First-principles data

| Compound | Case | Theory | Remark | Result |
|---|---|---|---|---|
| N on O's site near the interface of amorphous Al2O3 on amorphous InGaZnO4 | 6.6 Å into the amorphous InGaZnO4 from interface 2, at a site bonded to 2 Ga + 1 In + 1 Zn | r²SCAN | one site in one model; a metastable level in HSE06; the glass itself may hold the carrier; includes a wider rearrangement of the stack; the same calculation in HSE06 missed its lab check | (0/-1) charge transition level above the a-InGaZnO4 VBM 0.35 eV |
| extra O atom at an interstitial site near the amorphous SiO2/amorphous InGaZnO4 interface | 1.2 Å into the amorphous InGaZnO4 from interface 1, bonded to 1 In + 1 O at charge +2, bonded to 2 Ga + 1 In at charge -2 | TASK | one site in one model; the glass itself may hold the carrier; the defect moves or rebonds away from this site; not converged with the cell's size; the same calculation in HSE06 missed its lab check | (0/-2) charge transition level above the a-InGaZnO4 VBM 0.93 eV |
| oxygen-vacancy–sulfur complex near the interface of an amorphous HfO2 film on amorphous InGaZnO4 | at a depth of 0.0 Å in amorphous HfO2 from interface 1 | r²SCAN | one site in one model; the glass itself may hold the carrier; the defect moves or rebonds away from this site; includes a wider rearrangement of the stack; the same calculation in HSE06 missed its lab check | (+6/+4) charge transition level above the a-InGaZnO4 VBM 1.40 eV; (+6/0) charge transition level above the a-InGaZnO4 VBM 1.47 eV |